First-principles data

* interstitial O near the interface of amorphous Al2O3 on amorphous InGaZnO4, 1.5 Å into the amorphous InGaZnO4 from interface 1, bonded to 1 O at charge +2, bonded to 1 Al + 1 Ga at charge -2: r2SCAN meta-GGA (remark: one site in one model; the glass itself may hold the carrier; includes a wider rearrangement of the stack; the defect moves or rebonds away from this site; not converged with the cell's size; its depth differs with its charge; the same calculation in HSE06 missed its lab check) (+1/-2) charge transition level above the a-InGaZnO₄ VBM 0.39 eV